{"formula": "Sc at the Σ7 (21-30)[0001] symmetric tilt grain boundary in hcp Ru", "case": "one solute atom per 0.61 nm²", "xc": "GGA-PBEsol", "remark": "only its sign in r2SCAN was checked against measurements; the host has moments that may be an artifact", "ΔW_sep per solute atom (Rice-Wang), solute at the most stable site of either fracture surface, negative for embrittlement [eV]": -0.41}
{"formula": "RuAl (CsCl prototype), Σ3 (111)[11̄0] symmetric tilt grain boundary, W on Ru site", "case": "one solute atom per 0.62 nm²", "xc": "RPBE", "remark": "not checked against measurements; the fracture surfaces are metastable", "ΔW_sep per solute atom (Rice-Wang), solute at the most stable site of either fracture surface, negative for embrittlement [eV]": -1.15}
{"formula": "Ti substituting for W at the (114)[1-10] symmetric tilt grain boundary in C11b WSi2", "case": "one solute atom per 0.82 nm²", "xc": "r²SCAN", "remark": "not checked against measurements", "ΔW_sep per solute atom (Rice-Wang), solute at the most stable site of either fracture surface, negative for embrittlement [eV]": -0.30, "change in work of separation per area, solute in the most favourable surface site on either side of the fracture [J m⁻²]": -0.06, "segregation energy at the free surface for the solute in its preferred site on either fracture surface, zero at a substitutional site in bulk WSi₂ (negative = segregates) [eV]": -1.07}
{"formula": "nitrogen at the Σ5 (310)[001] symmetric tilt grain boundary in bcc molybdenum", "case": "one solute atom per 0.78 nm²", "xc": "RPBE", "remark": "only its sign in r2SCAN was checked against measurements", "ΔW_sep per solute atom (Rice-Wang), solute at the most stable site of either fracture surface, negative for embrittlement [eV]": -0.97}
{"formula": "Cl substituting for Ti at the (011) twin boundary in C54 TiSi2", "case": "one solute atom per 1.13 nm², with a the shortest axis and c the longest", "xc": "r²SCAN", "remark": "not checked against measurements", "ΔW_sep per solute atom (Rice-Wang), solute at the most stable site of either fracture surface, negative for embrittlement [eV]": -4.81, "change in work of separation per area, solute in the most favourable surface site on either side of the fracture [J m⁻²]": -0.68, "segregation energy at the free surface for the solute in its preferred site on either fracture surface, zero at a substitutional site in bulk TiSi₂ (negative = segregates) [eV]": -6.00}
{"formula": "Ta at the coincidence interface of Cu(111) with Ta-terminated WC-type TaN(0001)", "case": "one solute atom per 0.66 nm², matched at 4:3 surface cells, rotated by 30°, TaN strained by -0.6% and -0.6%", "xc": "GGA-PBEsol", "remark": "the same calculation in r2SCAN missed its lab check; an idealized interface, with no sites tried inside the TaN; the conductor would break within itself first", "solute-induced change in the work of separation per solute atom in the Rice-Wang model, solute on the Cu side after fracture (negative = embrittling) [eV]": 0.51}
{"formula": "interstitial fluorine at the coincidence boundary between RuAl(110) and the Si-terminated (111) surface of 3C-SiC", "case": "one solute atom per 1.64 nm², matched at 13:20 surface cells, rotated by 16.1°, SiC strained by 0.8% and -1.3%", "xc": "RPBE", "remark": "the same calculation in r2SCAN missed its lab check; an idealized interface, with no sites tried inside the SiC; includes a transfer of charge that parted faces wouldn't have", "change in Griffith work of interfacial separation per solute atom (Rice-Wang, negative if embrittling), solute on the SiC fracture surface [eV]": -3.63}
{"formula": "P substituting for Ni at the Σ9 (221)[11̄0] symmetric tilt grain boundary in CsCl-type NiAl", "case": "one solute atom per 0.74 nm²", "xc": "r²SCAN", "remark": "not checked against measurements; the cut leaves faces that lie above the crystal's plain ones", "ΔW_sep per solute atom (Rice-Wang), solute at the most stable site of either fracture surface, negative for embrittlement [eV]": -2.18, "change in work of separation per area, solute in the most favourable surface site on either side of the fracture [J m⁻²]": -0.47, "segregation energy at the free surface for the solute in its preferred site on either fracture surface, zero at a substitutional site in bulk NiAl (negative = segregates) [eV]": -3.95}
{"formula": "H at the Σ13 (320)[001] symmetric tilt grain boundary in fcc Cu", "case": "one solute atom per 0.69 nm²", "xc": "r²SCAN", "remark": "only its sign was checked against measurements", "change in Griffith work of interfacial separation per solute atom (Rice-Wang, negative if embrittling), solute kept at the site where cleavage finds it [eV]": -0.35, "Δ(2γ_int), solute left at its as-cleaved site [J m⁻²]": -0.08}
{"formula": "interstitial nitrogen at the coincidence boundary between the (110) face of tetragonal WSi₂ and the Ti-terminated TiN(111) surface", "case": "one solute atom per 0.71 nm², matched at 4:9 surface cells, rotated by 0.2°, TiN strained by 1.2% and 0.4%", "xc": "RPBE", "remark": "the same calculation in r2SCAN missed its lab check; an idealized interface, with no sites tried inside the TiN; the conductor would break within itself first", "change in Griffith work of interfacial separation per solute atom (Rice-Wang, negative if embrittling), solute on the TiN fracture surface [eV]": -2.02}
{"formula": "H segregant at the coincidence interface between Rh(111) and β-Si₃N₄(0001)", "case": "one solute atom per 1.56 nm², matched at 25:3 surface cells, rotated by 30°, Si3N4 strained by 2% and 2%", "xc": "r²SCAN", "remark": "this method missed its lab check; an idealized interface, with no sites tried inside the Si3N4; the host has moments that may be an artifact", "solute-induced change in the work of separation per solute atom in the Rice-Wang model, solute on the Rh side after fracture (negative = embrittling) [eV]": -0.12, "ΔW_sep per unit area, solute staying with the Rh slab on separation [J m⁻²]": -0.01}
{"formula": "S substituting for Sc at the metastable form of the coincidence interface of Al3Sc(111) with N-terminated wurtzite AlN(000-1)", "case": "one solute atom per 1.16 nm², matched at 4:13 surface cells, rotated by 13.9°, AlN strained by 3.2% and 3.2%", "xc": "r²SCAN", "remark": "this method missed its lab check; an idealized interface, with no sites tried inside the AlN; the clean interface may be only metastable; the conductor would break within itself first; the fracture surfaces are metastable", "change in Griffith work of interfacial separation per solute atom (Rice-Wang, negative if embrittling), solute on the Al₃Sc fracture surface [eV]": -0.76, "areal change in work of separation caused by the solute (negative if embrittling), solute on the Al₃Sc fracture surface [J m⁻²]": -0.11}
{"formula": "Al₃Sc (L12, Cu3Au structure type), Σ5 (210)[001] symmetric tilt GB, Ni on Al site", "case": "one solute atom per 1.12 nm²", "xc": "RPBE", "remark": "not checked against measurements", "change in Griffith work of interfacial separation per solute atom (Rice-Wang, negative if embrittling), solute kept at the site where cleavage finds it [eV]": 1.11}
{"formula": "As-for-Si substitution at the (103)[010] symmetric tilt grain boundary in MoSi₂ with the C11b structure", "case": "one solute atom per 0.99 nm²", "xc": "GGA-PBEsol", "remark": "not checked against measurements", "change in Griffith work of interfacial separation per solute atom (Rice-Wang, negative if embrittling), solute kept at the site where cleavage finds it [eV]": -1.04}
{"formula": "Sb occupying Si sites at the coincidence-lattice interface of tetragonal MoSi₂(110) against Ti-terminated TiN(111)", "case": "one solute atom per 0.71 nm², matched at 4:9 surface cells, rotated by 0.1°, TiN strained by 0.9% and 0.6%", "xc": "r²SCAN", "remark": "this method missed its lab check; an idealized interface, with no sites tried inside the TiN; the conductor would break within itself first", "change in Griffith work of interfacial separation per solute atom (Rice-Wang, negative if embrittling), solute on the MoSi₂ fracture surface [eV]": -2.03, "areal change in work of separation caused by the solute (negative if embrittling), solute on the MoSi₂ fracture surface [J m⁻²]": -0.46}
{"formula": "sulfur impurity at the CSL Σ5 (210)[001] symmetric tilt boundary in fcc rhodium", "case": "one solute atom per 0.81 nm²", "xc": "r²SCAN", "remark": "only its sign was checked against measurements; the host has moments that may be an artifact", "ΔW_sep per solute atom (Rice-Wang), solute at the most stable site of either fracture surface, negative for embrittlement [eV]": -1.98, "change in work of separation per area, solute in the most favourable surface site on either side of the fracture [J m⁻²]": -0.39}
{"formula": "Cu(111)/Si-terminated 3C-SiC(111) coincidence interface containing Ta", "case": "one solute atom per 0.72 nm², matched at 13:9 surface cells, rotated by 13.9°, SiC strained by -1.4% and -1.4%", "xc": "GGA-PBEsol", "remark": "the same calculation in r2SCAN missed its lab check; an idealized interface, with no sites tried inside the SiC; the conductor would break within itself first", "solute-induced change in the work of separation per solute atom in the Rice-Wang model, solute on the Cu side after fracture (negative = embrittling) [eV]": 0.77}
{"formula": "H interstitial at the coincidence interface between tetragonal MoSi₂(110) and N-terminated TaN(0001) (WC structure)", "case": "one solute atom per 0.71 nm², matched at 4:9 surface cells, rotated by 0.1°, TaN strained by 2.8% and 2.5%", "xc": "RPBE", "remark": "the same calculation in r2SCAN missed its lab check; an idealized interface, with no sites tried inside the TaN; the fracture surfaces are metastable", "change in Griffith work of interfacial separation per solute atom (Rice-Wang, negative if embrittling), solute on the MoSi₂ fracture surface [eV]": -0.03}
{"formula": "interstitial H at the metastable form of the coincidence interface of C54 TiSi2(001) with N-terminated TiN(111)", "case": "one solute atom per 1.38 nm², matched at 7:19 surface cells, rotated by 4.2°, TiN strained by -3.1% and -3.6%, with a the shortest axis and c the longest", "xc": "RPBE", "remark": "the same calculation in r2SCAN missed its lab check; an idealized interface, with no sites tried inside the TiN; the clean interface may be only metastable; the fracture surfaces are metastable; the host has moments that may be an artifact; the conductor would break within itself first", "change in Griffith work of interfacial separation per solute atom (Rice-Wang, negative if embrittling), solute on the TiN fracture surface [eV]": -1.32}
{"formula": "Sb_Si substitutional defect at the (011) twin boundary in MnP-type NiSi", "case": "one solute atom per 0.66 nm²", "xc": "r²SCAN", "remark": "not checked against measurements", "ΔW_sep per solute atom (Rice-Wang), solute at the most stable site of either fracture surface, negative for embrittlement [eV]": -2.16, "change in work of separation per area, solute in the most favourable surface site on either side of the fracture [J m⁻²]": -0.52, "segregation energy at the free surface for the solute in its preferred site on either fracture surface, zero at a substitutional site in bulk NiSi (negative = segregates) [eV]": -2.41}
{"formula": "boron impurity at the CSL Σ5 (310)[001] symmetric tilt boundary in fcc iridium", "case": "one solute atom per 0.94 nm²", "xc": "r²SCAN", "remark": "only its sign was checked against measurements", "ΔW_sep per solute atom (Rice-Wang), solute at the most stable site of either fracture surface, negative for embrittlement [eV]": -0.59, "change in work of separation per area, solute in the most favourable surface site on either side of the fracture [J m⁻²]": -0.10}
{"formula": "C impurity at the coincidence-matched Rh(111)/Ta(110) (bcc) heterointerface", "case": "one solute atom per 0.75 nm², matched at 6:5 surface cells, rotated by 19.5°, Ta strained by -0.4% and -2.4%", "xc": "r²SCAN", "remark": "this method missed its lab check; an idealized interface, with no sites tried inside the Ta; the host has moments that may be an artifact; the conductor would break within itself first", "solute-induced change in the work of separation per solute atom in the Rice-Wang model, solute on the Ta side after fracture (negative = embrittling) [eV]": -1.24, "ΔW_sep per unit area, solute staying with the Ta slab on separation [J m⁻²]": -0.26}
{"formula": "F at the coherent interface of W(001) with TiN(001)", "case": "one solute atom per 0.80 nm², matched at 1:1 surface cells, rotated by 0°, TiN strained by 5.9% and 5.9%", "xc": "GGA-PBEsol", "remark": "the same calculation in r2SCAN missed its lab check; an idealized interface, with no sites tried inside the TiN; a lower, rearranged form isn't counted", "solute-induced change in the work of separation per solute atom in the Rice-Wang model, solute on the W side after fracture (negative = embrittling) [eV]": -4.66}
{"formula": "S substituting for Ni at the coincidence interface of NiAl(110) with Si-terminated 3C-SiC(111)", "case": "one solute atom per 1.16 nm², matched at 10:14 surface cells, rotated by 10.9°, SiC strained by 1.4% and -0.6%", "xc": "RPBE", "remark": "the same calculation in r2SCAN missed its lab check; an idealized interface, with no sites tried inside the SiC", "change in Griffith work of interfacial separation per solute atom (Rice-Wang, negative if embrittling), solute on the NiAl fracture surface [eV]": -0.94}